DFT results

formula; space group; theory; result; experimental value
Sr3CrN3; Cmcm; r2SCAN shifted to the HSE06 gap; "n(0) 2.61; ε_∞ 6.81; optical constant n at 589 nm 2.84; birefringence in the long-wavelength limit 0.078; birefringence value (Δn) at λ = 589 nm 1.133; photon energy at which the direct absorption coefficient reaches 1 μm⁻¹ 1.52 eV"; -
CsICl6; C2/c; r2SCAN+rVV10 shifted to the HSE06 gap; "n(0) 2.23; ε_∞ 4.95; optical constant n at 589 nm 2.44; birefringence in the long-wavelength limit 0.023; birefringence value (Δn) at λ = 589 nm 0.038; Abbe number 6.3"; -
Cs2YbBr4; I4/mmm, tetragonal; r2SCAN shifted to the HSE06 gap+SOC; "n(0) 1.69; ε_∞ 2.86; optical constant n at 589 nm 1.75; birefringence in the long-wavelength limit 0.026; birefringence value (Δn) at λ = 589 nm 0.053; photon energy at which the direct absorption coefficient reaches 1 μm⁻¹ 2.60 eV"; -
CsRbSe5; Cm, monoclinic; r2SCAN+rVV10 shifted to the HSE06 gap; "n(0) 2.82; ε_∞ 7.95; optical constant n at 589 nm 3.79; birefringence in the long-wavelength limit 0.642; birefringence value (Δn) at λ = 589 nm 1.227; photon energy at which the direct absorption coefficient reaches 1 μm⁻¹ 1.74 eV"; -
KAsSeO6; P312, trigonal; r2SCAN shifted to the HSE06 gap; "n(0) 1.75; ε_∞ 3.07; optical constant n at 589 nm 1.78; birefringence in the long-wavelength limit 0.083; birefringence value (Δn) at λ = 589 nm 0.091; Abbe number 45"; -
CrZrO4; P2/c, monoclinic; r2SCAN+U shifted to the HSE06 gap; "n(0) 2.38; ε_∞ 5.68; optical constant n at 589 nm 2.55; birefringence in the long-wavelength limit 0.159; birefringence value (Δn) at λ = 589 nm 0.311; photon energy at which the direct absorption coefficient reaches 1 μm⁻¹ 2.32 eV"; -
PtIrI6Br; P312, trigonal; r2SCAN+rVV10 shifted to the HSE06 gap; "n(0) 3.20; ε_∞ 10.2; optical constant n at 589 nm 2.80; birefringence in the long-wavelength limit 0.123; birefringence value (Δn) at λ = 589 nm 0.086; photon energy at which the direct absorption coefficient reaches 1 μm⁻¹ 1.33 eV"; -
CsTlTcF6; P4_2nm, tetragonal; r2SCAN shifted to the HSE06 gap; "n(0) 1.56; ε_∞ 2.43; optical constant n at 589 nm 1.58; birefringence in the long-wavelength limit 0.016; birefringence value (Δn) at λ = 589 nm 0.017; Abbe number 45"; -
RhSi3As2; P1, triclinic; r2SCAN shifted to the HSE06 gap; "n(0) 4.10; ε_∞ 16.8; optical constant n at 589 nm 4.61; birefringence in the long-wavelength limit 0.257; birefringence value (Δn) at λ = 589 nm 0.577; photon energy at which the direct absorption coefficient reaches 1 μm⁻¹ 1.36 eV"; -
Ba2PCl; R-3m, rhombohedral; r2SCAN+rVV10 shifted to the HSE06 gap; "n(0) 2.31; ε_∞ 5.35; optical constant n at 589 nm 2.67; birefringence in the long-wavelength limit 0.017; birefringence value (Δn) at λ = 589 nm 0.023; photon energy at which the direct absorption coefficient reaches 1 μm⁻¹ 1.85 eV"; -
IrSF; P3m1, trigonal; r2SCAN shifted to the HSE06 gap+SOC; "n(0) 2.84; ε_∞ 8.09; optical constant n at 589 nm 3.17; birefringence in the long-wavelength limit 0.790; birefringence value (Δn) at λ = 589 nm 1.048; photon energy at which the direct absorption coefficient reaches 1 μm⁻¹ 2.65 eV"; -
Cu2SiS3; Fdd2, orthorhombic; r2SCAN shifted to the HSE06 gap; "n(0) 2.68; ε_∞ 7.16; optical constant n at 589 nm 2.92; birefringence in the long-wavelength limit 0.008; birefringence value (Δn) at λ = 589 nm 0.037; photon energy at which the direct absorption coefficient reaches 1 μm⁻¹ 2.41 eV"; -
Li2CoSi2O6; Fdd2; r2SCAN+U shifted to the HSE06 gap; "n(0) 1.62; ε_∞ 2.61; optical constant n at 589 nm 1.63; birefringence in the long-wavelength limit 0.016; birefringence value (Δn) at λ = 589 nm 0.018; Abbe number 59"; -
Ca2CdSnBr8; P2/m, monoclinic; r2SCAN+rVV10 shifted to the HSE06 gap; "n(0) 1.98; ε_∞ 3.93; optical constant n at 589 nm 2.06; birefringence in the long-wavelength limit 0.057; birefringence value (Δn) at λ = 589 nm 0.062; Abbe number 18"; -
IrAsTe; P2_1/c, monoclinic; r2SCAN shifted to the HSE06 gap; "n(0) 3.96; ε_∞ 15.7; optical constant n at 589 nm 5.24; birefringence in the long-wavelength limit 0.184; birefringence value (Δn) at λ = 589 nm 0.636; photon energy at which the direct absorption coefficient reaches 1 μm⁻¹ 1.81 eV"; -
Pm(SO4)F; Pnma, orthorhombic; r2SCAN shifted to the HSE06 gap; "n(0) 1.62; ε_∞ 2.63; optical constant n at 589 nm 1.64; birefringence in the long-wavelength limit 0.032; birefringence value (Δn) at λ = 589 nm 0.033; Abbe number 72"; -
ZnVF5; C2/c, monoclinic; r2SCAN+U shifted to the HSE06 gap; "n(0) 1.53; ε_∞ 2.34; optical constant n at 589 nm 1.54; birefringence in the long-wavelength limit 0.073; birefringence value (Δn) at λ = 589 nm 0.078; Abbe number 60"; -
Rb3CuHg2Cl8; P-3m1, trigonal; r2SCAN+rVV10 shifted to the HSE06 gap; "n(0) 1.98; ε_∞ 3.91; optical constant n at 589 nm 2.27; birefringence in the long-wavelength limit 0.008; birefringence value (Δn) at λ = 589 nm 0.136; photon energy at which the direct absorption coefficient reaches 1 μm⁻¹ 1.86 eV"; -
FrAgCu2Se2; C2/m, monoclinic; r2SCAN+rVV10 shifted to the HSE06 gap; "n(0) 2.24; ε_∞ 5.03; optical constant n at 589 nm 2.44; birefringence in the long-wavelength limit 0.167; birefringence value (Δn) at λ = 589 nm 0.336; photon energy at which the direct absorption coefficient reaches 1 μm⁻¹ 2.66 eV"; -
Ba3MnTi2O9; P-3m1, trigonal; r2SCAN+U shifted to the HSE06 gap; "n(0) 2.38; ε_∞ 5.67; optical constant n at 589 nm 2.53; birefringence in the long-wavelength limit 0.002; birefringence value (Δn) at λ = 589 nm 0.004; Abbe number 11"; -
LiTlO; R-3m, rhombohedral; r2SCAN+rVV10 shifted to the HSE06 gap; "n(0) 2.72; ε_∞ 7.39; optical constant n at 589 nm 3.24; birefringence in the long-wavelength limit 0.214; birefringence value (Δn) at λ = 589 nm 0.475; photon energy at which the direct absorption coefficient reaches 1 μm⁻¹ 2.43 eV"; -
NaPb2NpO6; P2_1/c, monoclinic; r2SCAN shifted to the HSE06 gap+SOC; "n(0) 2.27; ε_∞ 5.13; optical constant n at 589 nm 2.45; birefringence in the long-wavelength limit 0.139; birefringence value (Δn) at λ = 589 nm 0.161; photon energy at which the direct absorption coefficient reaches 1 μm⁻¹ 2.28 eV"; -
Nd2OSeF2; P6_3/m, hexagonal; r2SCAN shifted to the HSE06 gap; "n(0) 2.12; ε_∞ 4.51; optical constant n at 589 nm 2.20; birefringence in the long-wavelength limit 0.099; birefringence value (Δn) at λ = 589 nm 0.121; Abbe number 21"; -
Ba2ScInS5; Cmc2_1, orthorhombic; r2SCAN+rVV10 shifted to the HSE06 gap; "n(0) 2.35; ε_∞ 5.54; optical constant n at 589 nm 2.49; birefringence in the long-wavelength limit 0.038; birefringence value (Δn) at λ = 589 nm 0.053; Abbe number 13"; -
RbPbAsO4; P2_1/m, monoclinic; r2SCAN shifted to the HSE06 gap; "n(0) 1.79; ε_∞ 3.20; optical constant n at 589 nm 1.83; birefringence in the long-wavelength limit 0.040; birefringence value (Δn) at λ = 589 nm 0.047; Abbe number 29"; -
Ag3SnF7; Cm, monoclinic; r2SCAN shifted to the HSE06 gap; "n(0) 1.66; ε_∞ 2.75; optical constant n at 589 nm 1.69; birefringence in the long-wavelength limit 0.018; birefringence value (Δn) at λ = 589 nm 0.017; Abbe number 30"; -
Ba6Ca6Mg(CO3)13; R3, rhombohedral; r2SCAN shifted to the HSE06 gap; "n(0) 1.66; ε_∞ 2.75; optical constant n at 589 nm 1.67; birefringence in the long-wavelength limit 0.147; birefringence value (Δn) at λ = 589 nm 0.154; Abbe number 66"; Ba6Ca6Mg(CO3)13 (benstonite, R-3): refractive index 1.69 (at 589 nm, in the basal plane)
In5ICl4; C2/m; r2SCAN+rVV10 shifted to the HSE06 gap; "n(0) 2.66; ε_∞ 7.10; optical constant n at 589 nm 3.16; birefringence in the long-wavelength limit 0.120; birefringence value (Δn) at λ = 589 nm 0.373; photon energy at which the direct absorption coefficient reaches 1 μm⁻¹ 1.40 eV"; -
C14H17N3O2; P-1; r2SCAN+rVV10 shifted to the HSE06 gap; "n(0) 1.74; ε_∞ 3.02; optical constant n at 589 nm 1.80; birefringence in the long-wavelength limit 0.408; birefringence value (Δn) at λ = 589 nm 0.497; Abbe number 15"; -
Tl2HgCl3F; Immm; r2SCAN+rVV10 shifted to the HSE06 gap; "n(0) 2.05; ε_∞ 4.20; optical constant n at 589 nm 2.13; birefringence in the long-wavelength limit 0.127; birefringence value (Δn) at λ = 589 nm 0.158; Abbe number 17"; -
TlGd(SeO4)2; P-3m1; r2SCAN shifted to the HSE06 gap; "n(0) 1.71; ε_∞ 2.92; optical constant n at 589 nm 1.73; birefringence in the long-wavelength limit 0.033; birefringence value (Δn) at λ = 589 nm 0.033; Abbe number 42"; -
Ra2ZrTiO6; Fm-3m; r2SCAN shifted to the HSE06 gap; "n(0) 2.18; ε_∞ 4.75; optical constant n at 589 nm 2.25; Abbe number 23; photon energy at which the direct absorption coefficient reaches 1 μm⁻¹ 3.90 eV; calculated optical absorption onset relative to E_g 0.06 eV"; -